{"compound": "sodium strontium orthoborate", "space_group": "C2/m, #12", "method": "G0W0+BSE", "E_b^exc of the direct-exciton ground state [eV]": 0.837, "refractive index at λ = 589 nm from the Bethe–Salpeter equation": 1.735}
{"compound": "HfSn2S6", "space_group": "P-31m", "system": "sheet, 1 layer", "method": "HSE06+BSE", "E_b^exc of the direct-exciton ground state [eV]": 0.757, "energy of the lowest optically active exciton [eV]": 1.365}
{"compound": "SbTeBr", "space_group": "P3m1, #156", "system": "2D sheet, 1 layer", "method": "HSE06+BSE", "E_b^exc of the direct-exciton ground state [eV]": 0.547, "energy of the lowest optically active exciton [eV]": 1.921}
{"compound": "CoSI", "space_group": "C2/m", "system": "sheet, 1 layer", "method": "G0W0+BSE", "E_b^exc of the direct-exciton ground state [eV]": 0.409, "energy of the lowest optically active exciton [eV]": 1.058}
{"compound": "LuYCl2Br4", "space_group": "C2, #5", "method": "HSE06+BSE", "remark": "doubtful", "E_b^exc of the direct-exciton ground state [eV]": 0.967, "energy of the lowest optically active exciton [eV]": 4.399, "refractive index at λ = 589 nm from the Bethe–Salpeter equation": 2.006}
{"compound": "AlSCl", "space_group": "P3m1, #156", "system": "2D sheet, 2 layers", "method": "HSE06+BSE", "E_b^exc of the direct-exciton ground state [eV]": 0.552}
{"compound": "CsBrF2", "space_group": "P63/mmc, #194", "method": "HSE06+BSE", "E_b^exc of the direct-exciton ground state [eV]": 3.826}
{"compound": "α-calcium hydride", "method": "HSE06+BSE", "E_b^exc of the direct-exciton ground state [eV]": 0.666, "energy of the lowest optically active exciton [eV]": 4.126, "refractive index at λ = 589 nm from the Bethe–Salpeter equation": 2.384}
{"compound": "(100) AlInS2 surface", "space_group": "C2, #5", "system": "5.0 Å film", "method": "HSE06+BSE", "E_b^exc of the direct-exciton ground state [eV]": 1.312, "energy of the lowest optically active exciton [eV]": 2.349}
{"compound": "Sn2TiZrZn2O10", "space_group": "Cm, #8", "method": "G0W0+BSE", "E_b^exc of the direct-exciton ground state [eV]": 1.103, "energy of the lowest optically active exciton [eV]": 3.986, "refractive index at λ = 589 nm from the Bethe–Salpeter equation": 2.015}
{"compound": "RbBrF6", "space_group": "R-3m", "method": "HSE06+BSE", "E_b^exc of the direct-exciton ground state [eV]": 2.916, "energy of the lowest optically active exciton [eV]": 3.227}
{"compound": "ZrSn2Se6", "space_group": "R-3", "system": "sheet, 1 layer", "method": "HSE06+BSE", "E_b^exc of the direct-exciton ground state [eV]": 0.456, "energy of the lowest optically active exciton [eV]": 0.932}